We ran PBEsol on the (001) surface of MoCrSiGe (space group P21) (9.7 Å film) (remark: doubtful: it includes the strain energy of another functional's geometry) and found that its γ_surf is 2.61 J/m². When TiTaSi4 (110) (space group F222, No. 22) (film thickness 6.2 Å) is calculated with r2SCAN, the γ_surf is 2.56 J/m².